Simulation summary

We ran PBEsol on As substituting for Te (next to 3 Ge and 3 Sn) in Sn2GeSeTe2 (P3m1) (1 in 8) and found that its lattice constant a is 4.204 Å, its lattice constant c is 10.69 Å, its mean distance from the doped site to its 6 nearest neighbours is 2.863 Å and its change in volume per atom is -2.376 %. When ordered Si₀.₅Ge₀.₁Sn₀.₄ (P1) is calculated with PBE, the lattice constant a is 4.187 Å, the lattice constant b is 5.976 Å, the lattice constant c is 11.12 Å, the density is 4.335 g/cm³, the mean distance to the nearest neighbour is 2.495 Å and the mean distance from Ge to its 4 nearest neighbours is 2.550 Å. When Zn(Ga) (site 2 of 2) in Al₂GaN₃ (Cm) (substitution level 1/6) is calculated with PBE, the lattice constant a is 11.58 Å, the lattice constant b is 3.155 Å, the lattice constant c is 7.500 Å, the mean distance from the doped site to its 4 nearest neighbours is 2.026 Å and the change in volume per atom is 0.331 %. We ran r2SCAN on N(O) (next to 3 Sn) in Sn₃Zn₂O₈ (P6₃mc) (substitution level 1/16) and found that its lattice constant a is 6.291 Å, its lattice constant c is 9.261 Å, its mean distance from the doped site to its 3 nearest neighbours is 2.091 Å and its change in volume per atom is 0.330 %.